First-principles data

decomposition step of surface-bound cyclic CH₂CH₂CH₂CH₂CHCH to cyclic CH₂CH₂CH₂CHCHCH plus adsorbed H on Ru(0001) by rev-vdW-DF2 (remark: not checked against measurements) → surface reaction energy ΔE, each adsorbate in its own cell -0.66 eV
the reaction CHNH* → HCN* + H* on Mo(110) by RPBE//rev-vdW-DF2 (remark: not checked against measurements) → surface reaction energy ΔE, each adsorbate in its own cell -0.64 eV